DFT results

When the (100) surface of monoclinic ordered AlP$_{0.4}$As$_{0.6}$ (C2) (13.3 Å film) is calculated with HSE06, the mean distance to the nearest neighbour is 2.348 Å, the distance between the film's outermost nuclei is 12.77 Å and the shortest distance between two atoms is 2.199 Å. We ran optB88-vdW on $\mathrm{Sn_{Pt}}$ in rhombohedral PtTe (R-3m) (7.14% Sn) and found that its density of states within about 0.4 eV of the Fermi level is 0.474 states/eV per atom. When a thin (100)-oriented layer of Y$_{2}$Ge$_{3}$N$_{4}$O$_{3}$ (about 8 Å thick (on the ordered crystal's own axes), with Sb for the outermost N) is calculated with MS-B86bl, the ionization potential is 4.01 eV. We ran PBEsol on FeNi6 (R-3) and found that its density of states within about 0.2 eV of the Fermi level is 1.173 states/eV per atom, its spin polarisation near the Fermi level is -70.91 %, its shear modulus (Hill average) is 106.3 GPa, its Young's modulus (Hill average) is 275.7 GPa, its elastic constant C11 is 398.6 GPa and its elastic constant C12 is 157.4 GPa. When tetragonal Sn$_{2}$CdBeAs$_{4}$ (I-4) is calculated with PBEsol, the formation energy is -0.11 eV per atom. When PtAg8 (I4/mmm) is calculated with PBEsol, the density of states within about 0.2 eV of the Fermi level is 0.254 states/eV per atom. When $\mathrm{Mo_{In}}$ (site 2 of 2) in epsilon-InSe (1 in 16) is calculated with rVV10 (remark: doubtful: the moment doesn't fit the electron count, so bands are partly filled on this k-mesh), the net spin moment of the cell is 2.778 μB and the largest spin moment on one atom is 1.720 μB. When a (001) film of Au4Ag3In2 (about 8 Å thick (on the ordered crystal's own axes), with Cu for the outermost Ag) is calculated with HSE06, the calculated band gap is 0.00 eV.